First-principles data

We ran LDA on r2SCAN+rVV10 geometries on a free-standing (101) slab of tetragonal (P42/nmc) HfO2 with 6 cation layers (indexed on a 3.6 × 3.6 × 5.2 Å cell, with 2 H2O taken up on each face, doped with 1 Ti for Hf per 45 Å² cell, dopants in the middle layers) (remark: not checked against measurements) and found that its E_sol (from rutile TiO2, releasing m-HfO2) is 0.095 eV per Ti.